Computed values

Within DFT-PBEsol, AlGaAsSb (R3m, no. 160) is found to have a ΔHf of -0.21 eV/atom. B4NPAs2 (Pm) was studied in DFT-PBEsol, where its lowest Γ-point phonon frequency excluding acoustic modes (imaginary reported as negative) equals 14.20 1/cm. SrLaO4 (Cm) was studied in DFT-r2SCAN, where its ΔHf equals -2.48 eV/atom. Within DD-RSH-CAM, HgMg3Te4 (P-43m, no. 215) (-1.5% uniaxial strain along [001]) is found to have a calculated band gap of 2.29 eV. Cu2Ta2Si2AsP (P4mm, no. 99) (on the lattice of Zr2Cu2Si2AsP) was studied in DFT-HSE06, where its calculated band gap equals 0.00 eV. Within DFT-PBEsol, GaHg2Y3 (P4/mmm, no. 123) (remark: without LO-TO splitting) is found to have a maximum zone-center phonon frequency (no LO-TO splitting) of 153 1/cm. Within DFT-r2SCAN, AlAgCsFrCl6 (F-43m, no. 216) is found to have a static relative permittivity of 8.8. CuBaSiGe2 (I4mm, no. 107) was studied in DFT-HSE06 (remark: doubtful: it includes the strain energy of another functional's geometry), where its ΔHf equals -0.32 eV/atom. CuPd2Fe (P4/mmm, no. 123) (-0.75% uniaxial strain along [001]) was studied in DFT-r2SCAN, where its lattice parameter a equals 2.775 angstrom, its lattice parameter c equals 7.017 angstrom, its theoretical density equals 10.21 g cm⁻³, its mean distance to the closest neighbouring atom equals 2.630 angstrom, its shortest center-to-vertex distance in the Cu coordination polyhedron equals 2.627 angstrom and its longest Cu–X distance (X = first-shell neighbor) equals 2.775 angstrom. Within HSE12, AlCoRu (Cmcm, no. 63) (+1.6% biaxial strain in the (001) plane) is found to have a volume per atom of 13.5 Å³ per atom. ZnBe3Se4 (P-43m, no. 215) (at 12 GPa) was studied in DFT-r2SCAN, where its calculated smallest valence-to-conduction band gap at the same k-point equals 2.910 eV. Within DD-RSH-CAM, nitrogen(IV) oxide (NO2) (Im-3, no. 204) (at 4 GPa) is found to have a calculated smallest valence-to-conduction band gap at the same k-point of 7.240 eV.